First-principles data

With r2SCAN+D4, we obtain for monoclinic ordered K₀.₄Li₀.₆Br in #12 a directionally averaged hole effective mass (harmonic mean) of 1.209 m₀.
With hybrid DFT (HSE06), we obtain for a neutral Ir vacancy in IrPt3 in Pm-3m (32-atom cell) a DOS near EF (about ±0.4 eV) of 1.040 states/eV per atom.
Calculations on orthorhombic Hg₂CdTe₃(110) surface in #22 (7.5 Å film) with DFT-LDA yield a DOS near EF (about ±0.2 eV) of 0.203 states/eV per atom.
Calculations on substitutional Ta on the vanadium site in tetragonal V₂Ti₂GeSi in #99 (1 in 8) with hybrid DFT (HSE06) yield a DOS near EF (about ±0.4 eV) of 0.412 states/eV per atom.
Calculations on Zn substituting for Ga (next to 5 Ga) in BaCoGa6 in P4/mmm (8.33% Zn) with DFT (r2SCAN) yield a cell parameter a of 4.301 Å, a lattice constant c of 8.223 Å, an average bond length at the dopant site (5 nearest neighbors) of 2.607 Å and a lattice volume change on a per-atom basis of -0.439 %.
Calculations on tetragonal NiRu₄Y₅(101) surface in #123 (13.2 Å film) with vdW-DF3-opt2 yield a DOS near EF (about ±0.2 eV) of 0.720 states/eV per atom.
With HISS+SOC, we obtain for orthorhombic Sn₂PbTe₃(010) surface in #71 (12.7 Å film) an ionization potential (IP) of 4.44 eV.
With rVV10, we obtain for PoSbBr in P3m1 (remark: doubtful: the gap is so narrow that the bands may be crossed or inverted) a calculated minimum vertical band gap of 0.093 eV.
Calculations on Y3AlN4 in Pm-3m with LC-ωPBE yield a calculated electronic band gap of 5.54 eV.
With hybrid DFT (HSE06), we obtain for orthorhombic PbTe₂(001) surface in #58 (9.5 Å film) a conduction band minimum below the vacuum level of 3.63 eV.
With SCAN+rVV10, we obtain for orthorhombic IrRu₂W in #63 a V/N of 13.8 Å3/atom.
Calculations on orthorhombic Ni₂La₂GeAs in #38 with DFT (r2SCAN) yield a V/N of 20.9 Å3/atom.
Calculations on substitutional Al on the Zn site in monoclinic Sn₂Zn₂Rb₃Cs in #6 (1 in 8) with DFT (PBEsol) yield a substitution energy E_sub of 0.48 eV.
Calculations on tetragonal ReSrBa₂O₆ in #87 with DFT (r2SCAN) yield a density of 6.824 g/cm^3, a mean NN distance of 2.140 Å, a cell parameter a of 6.009 Å, a lattice constant c of 8.686 Å, an average nearest-neighbor distance around Ba (CN = 6) of 2.857 Å and an average nearest-neighbor distance around Sr (CN = 6) of 2.413 Å.
With DFT (r2SCAN), we obtain for orthorhombic CuBa₂Si₃ in #69 an enthalpy of formation of -0.50 eV atom⁻¹.
With DFT (r2SCAN), we obtain for the (110) surface of Y2Sc2AlN5 in C2/m (12.1 Å film) a specific surface energy of 2.17 J/m^2.
With DFT (r2SCAN), we obtain for neutral Cu in an interstitial position in cubic LuF₃ in #221 (32-atom cell) (remark: doubtful: two programs disagree under PBEsol) a maximum local spin moment of 0.556 μB.
With r2SCAN+D3(BJ), we obtain for a neutral Pt vacancy defect (site 2 of 2) in trigonal Pt₃HfSe₈ in #164 (36-atom cell, from the pure elements) an E_f of 3.50 eV.
Calculations on monoclinic GaIn₆P₃Sb₄ in #8 with DFT (PBEsol) yield a V/N of 29.4 Å3/atom.
With PBEsol+DMFT, we obtain for tetragonal InCuNi₂(100) surface in #139 (3.8 Å film) a maximum long-time d-shell magnetic moment in the paramagnetic phase of 0.226 μB, an instantaneous d-shell moment (maximum over sites) of 0.978 μB and an effective mass enhancement of 1.754.
With DFT (PBEsol), we obtain for the (100) surface of Zn2NBr in Pna21 (15.5 Å film) a mean NN distance of 2.023 Å, a film thickness (nucleus to nucleus) of 13.93 Å and a minimum nearest-neighbour distance of 1.810 Å.
Calculations on orthorhombic ZnHg₂O₃(100) surface in #36 (10.5 Å film) with hybrid DFT (HSE06) yield an ionization potential (IP) of 5.92 eV.
Calculations on monoclinic BaPt₂GeBi(010) surface in #11 (9.3 Å film) with DFT (r2SCAN) yield a DOS near EF (about ±0.2 eV) of 0.471 states/eV per atom.
Calculations on a neutral Se self-interstitial in tetragonal In₃SbSe₂ in #139 (30-atom cell) with DFT (r2SCAN) yield a maximum change in position of a host atom of 1.611 Å.
Calculations on a sheet of WReS3Se in Cm (1 layer) with DFT-LDA yield a DOS near EF (about ±0.2 eV) of 0.547 states/eV per atom.
With r2SCAN+SOC, we obtain for monoclinic Au₇Pd₅ in #12 (remark: doubtful: it includes the strain energy of another functional's geometry) an enthalpy of formation of -0.09 eV atom⁻¹.
With hybrid DFT (HSE06), we obtain for substitutional Co on the Ag site in γ-CuTi-type AgTi (1 in 16) a substitution energy E_sub of 1.20 eV.
With rev-vdW-DF2, we obtain for the (110) surface of In5S7 in C2/m (10.8 Å film) (remark: doubtful: it includes the strain energy of another functional's geometry) a specific surface energy of 0.50 J/m^2.
Calculations on an isolated sheet of SnPdSe₄ with HSEsol yield an ionization potential (IP) of 6.26 eV.
Calculations on a neutral Bi-on-Ca antisite (9-fold site) in orthorhombic Ca₅Si₂Bi in #69 (32-atom cell, from the pure elements) with DFT (PBEsol) yield an E_f of 1.02 eV.
Calculations on trigonal VMnCsCl₆(112̄0) surface in #149 (9.5 Å film) with DFT (r2SCAN) (remark: doubtful: the reference from which the result counts may be unsound) yield a specific surface energy of 0.14 J/m^2.
With WC, we obtain for trigonal CoRu₅Mo in #156 (remark: doubtful: it includes the strain energy of another functional's geometry) an enthalpy of formation of 0.08 eV atom⁻¹.